A (100) slab of orthorhombic AlAu<sub>2</sub>Ba<sub>6</sub> (Fmmm) (d<sub>slab</sub> = 11.4 Å) was studied in HISS, where its workfunction equals 2.5 eV.
A (010) slab of monoclinic dilanthanum trisulfide (La<sub>2</sub>S<sub>3</sub>) (C2/m) (d<sub>slab</sub> = 12.6 Å) was studied in PET-MAD-S 1.6 (machine-learned potential), where its surface formation energy equals 0.5 J/m2.
Within DFT (LDA), the Sn<sub>Ta</sub> defect in tetragonal Mo<sub>3</sub>TaW<sub>2</sub> (P4/mmm) (1 of 4 replaced) (remark: doubtful: it includes the strain energy of another functional's geometry) is found to have a substitution energy E<sub>sub</sub> of 1.2 eV.
tetragonal Ir<sub>3</sub>Sc<sub>2</sub>Y (P4/mmm) was studied in DFT-PBEsol (remark: doubtful), where its density of electronic states g(E) within roughly 0.2 eV on either side of the Fermi level equals 0.292 states/eV per atom.